Calculated properties

Formula & Space group & Theory & Result \\
\hline
Ga₃PdLaGe & I4mm, #107 & r2SCAN meta-GGA & states at the Fermi level per eV per atom of its element (Ge 4p) 0.30 \\
Cu₃RhLa₂Ge₄ & P-4m2, #115 & r2SCAN meta-GGA & states at the Fermi level per eV per atom of its element (La 5d) 0.69; states at the Fermi level per eV per atom of its element (La 4f) 0.10; states at the Fermi level per eV per atom of its element (Rh 4d) 1.10; states at the Fermi level per eV per atom of its element (Cu 3d) 0.15; states at the Fermi level per eV per atom of its element (Ge 4s) 0.061; states at the Fermi level per eV per atom of its element (Ge 4p) 0.42 \\
Zn₅Cu₅Ni₂ & C2/m, #12 & r2SCAN meta-GGA & states at the Fermi level per eV per atom of its element (Ni 3d) 0.78; states at the Fermi level per eV per atom of its element (Cu 3d) 0.10; states at the Fermi level per eV per atom of its element (Zn 3d) 0.009 \\
BiSn4Te3 & I4/mmm & r²SCAN+rVV10 & states at the Fermi level per eV per atom of its element (Bi 6s) 0.046; states at the Fermi level per eV per atom of its element (Bi 6p) 0.88; states at the Fermi level per eV per atom of its element (Sn 5s) 0.15; states at the Fermi level per eV per atom of its element (Sn 5p) 0.21; states at the Fermi level per eV per atom of its element (Te 5s) 0.020; states at the Fermi level per eV per atom of its element (Te 5p) 0.28 \\